Calculated properties

When an Al atom (in C2H6Al; bonded to 2 C, and to 2 O of the surface) of the adsorbed product of the step AlMe3 → AlMe2* + Me* on W(110) surface with a 1/2 ML (2×1) oxygen overlayer in threefold sites (adsorbed at an areal density of 0.88/nm²) is calculated with r2SCAN ΔSCF on r2SCAN+rVV10 geometries (remark: its lab check passed, but had no case like this; its calibration, in a metal, may not carry over; the product may have lower forms), the E$_{B}$(Al 2p3/2) (E$_{F}$ = 0, calibrated to one experimental line) is 73.36 eV.